{"compound": "Al6AsP2Sb3", "space_group": "Cm", "system": "+1.6% uniaxial strain along [001]", "method": "rSCAN", "theoretical direct band gap [eV]": 0.687}